Computed values

K2MnSi3O9 (R3) was studied in DFT (r2SCAN), where its magnetic moment equals 0.2 μ_B/atom. Within DFT (r2SCAN), CrHfCN (P4/mmm) is found to have a magnetic moment of 0.6 μ_B/atom. Within DFT (PBEsol), TaCoAl2 (Fmmm) (+1.6% uniaxial strain along [010]) is found to have a magnetic moment of 0.0 μ_B/atom. KCo3Al8O17 (R3m) was studied in DFT (r2SCAN), where its magnetic moment equals 0.0 μ_B/atom. Ti6Fe7Ga8Al8 (Fm-3m) was studied in DFT (PBE), where its magnetic moment equals 0.1 μ_B/atom. Within rev-vdW-DF2, MoCo2 (Fd-3m) (-2.4% biaxial strain in the (001) plane) is found to have a magnetic moment of 0.3 μ_B/atom. Ag4V2O7 (P-3m1) was studied in DFT (r2SCAN), where its magnetic moment equals 0.0 μ_B/atom. Within revTPSS, PdFe2Co (P-6m2) (on the lattice of MnFe2Co) is found to have a magnetic moment of 1.7 μ_B/atom.